compound & method & remark & hopping rate per path for step descent at 25 °C [s⁻¹] & hopping rate per path for step descent at 100 °C [s⁻¹] & hopping rate per path for step descent at 250 °C [s⁻¹] & hopping rate per path for step descent at 400 °C [s⁻¹] \\
\hline
a single Cu adatom at an A step (with a square microfacet), with Ru in every second site of its edge, of Cu(111) & transition-state theory on PBEsol & the same calculation in r2SCAN+rVV10 missed its lab check on barriers; the added element's arrangement is assumed & 360000 & 8.3e+06 & 2.9e+08 & 2.1e+09 \\